At the LDA level, layered hexagonal phase of AlN containing magnesium at 16.7% and hafnium at 16.7% of the cation sites, constrained to stay flat (clamped to the wurtzite phase's (0001) plane at 0% biaxial strain, one quasi-random Al32Mg8Hf8N48 cell) (remark: not checked against measurements) shows an energy above the wurtzite film of 220.5 meV per formula unit. According to LAK with a full core hole on r2SCAN geometries, the mean spectrum of 64 random O atoms in amorphous indium gallium zinc oxide with an atomic ratio of In:Ga:Zn = 1:4:1 (defect-free, 1 eV broadening, energy scale calibrated to ZnO's measured peak) (remark: not checked against measurements; a learned potential made the glass) has an O K-edge XAS cross section at the maximum of the sole peak of 1.00 Mb. According to rev-vdW-DF2, the dissociation of adsorbed SiH2Cl2 into adsorbed SiH2Cl and adsorbed Cl on the Si-terminated (10-12) surface of TaSi2 precovered with 9.2 Cl per nm² (1.53 nm² cell) (remark: this method missed its lab check on clean surfaces' barriers; the surface itself rearranges; the layer rearranges into a higher form than its reference, and a lower one may exist; an adsorbed state may be short-lived; the layer has a lower arrangement that the search missed; counts from the reactant's rearranged layer; the top may be too high, as its layer is in a higher form than the reactant's; may include a further rebuilding of the surface; the layer is metastable; only an estimate, as no saddle converged) has a reverse activation barrier from the separately adsorbed products of 1.65 eV. At the B2GP-PLYP-D3(BJ)//ωB97X-D3(BJ) level, the gas-phase ion-pair formation e⁻ + InCl2(hmds) → InCl2⁻ + hmds⁺ (rearranged) + e⁻ (hmds: bis(trimethylsilyl)amido) (remark: not checked against measurements) shows a reaction threshold energy from thermochemistry at 0 K of 5.68 eV. According to LAK on r2SCAN geometries, an O atom (bonded to 2 Ga and 1 Zn; 1.59 Å from the defect) at interstitial H (charge -1; as a hydroxyl; nearest metals Ga at 2.4 Å, Zn at 2.5 Å, Zn at 2.5 Å, Ga at 2.8 Å and Ga at 3.0 Å) in a-GaZnO (Ga:Zn = 1:1) (remark: such values missed their lab check; a learned potential made the glass; metals trap two of the electrons) has a ¹⁷O quadrupolar coupling constant C_Q of 3.28 MHz. At the ωB97M-V//ωB97X-D3(BJ) level, the gas-phase dissociation NbPhF4⁻ → NbF4 + Ph⁻ (remark: not checked against measurements) shows a 0 K dissociation energy of 3.61 eV. According to PBEsol on r2SCAN+rVV10 geometries, a w-Al0.86B0.14N(0001) capacitor (Al(111) electrodes, shorted, V = 0) (8 cation planes thick, ordered alloy with zigzag chains of the rarer cation, fcc Al strained to fit the film, abrupt single-domain model) (remark: not checked against measurements; the electrode is strained by up to 5.2%; an electrode reconstructed) has an out-of-plane internal field E_int in the film (positive if parallel to the polarization) of 0.2 MV/cm. According to HSE06 on r2SCAN geometries, Cd-doped SiGe (F-43m, 6.25% of Ge sites substituted, 1.5×10²¹ cm⁻³) (ordered alloy, periodic array of neutral dopants, at the undoped r2SCAN lattice, no spin-orbit coupling) (remark: not checked against measurements) has a hole Fermi energy (Ev − EF) with the acceptors replaced by host atoms and their holes compensated by jellium of 0.686 eV. At the r2SCAN+rVV10 level, the etch step (*Si)2(*SiCl)SiCl + Cl(g) → (*Si)2SiCl2 + *SiCl• (Cl• breaking the Si-Si dimer bond; biaxially strained by -2%) on Si(100)(2×1)-Cl, one Cl atop each dimer atom (1.14 nm² cell) (remark: this method missed its lab check on barriers; a barrierless path may exist; semilocal DFT tends to lower or remove radicals' barriers; the saddle may be that of another motion) shows a backward reaction barrier of 1.13 eV. At the PBEsol ΔSCF on r2SCAN+rVV10 geometries level, a surface Ta atom (bonded to 5 N, and to C of the adsorbate; 0.5 Å below the adsorbate-free surface's top heavy atom; one of 2 alike) beside intact adsorbed pyrrole on bare cubic TaN(100), distorted (coverage 0.65 per nm²) (remark: its lab check passed, but had no case like this; the thin slab distorts; the surface is metastable, as it has a lower form; the slab is probably too thin, so it may be 0.4 eV off) shows a Ta 4f7/2 chemical shift referenced to the substrate's own Ta 4f7/2 line of -0.36 eV. According to r²SCAN, a Se_P center in zinc-blende GaP (space group F-43m) (in its lowest form at each charge) (remark: not checked against measurements) has a relaxation volume in charge state +1 with the Fermi level at the valence band maximum of 7.8 Å3, a charge-state +1 relaxation volume, Fermi level pinned to the conduction band edge of 4.7 Å3, a ∂E^f/∂ε_biax, (001) plane, tensile ε > 0, q = +1, EF = VBM of -49 meV/% and a slope of defect formation energy vs. tensile strain, uniaxial stress along [110], charge +1, Fermi level at the valence band edge of -24 meV/%. According to HSE06, the Zr_Al-Zr_Al complex in wurtzite AlN (charge +1, spin 1/2, about Cs symmetry, nucleus: Al with 4 N at 1.88 to 1.89 Å, 3.19 Å from the atom with the most spin, mean of 2 alike) (remark: the isotropic part lacks core polarization) has a ²⁷Al isotropic hyperfine coupling constant of 11.3 MHz and a ²⁷Al anisotropic hyperfine constant b (A∥ = a + 2b) of 0.66 MHz.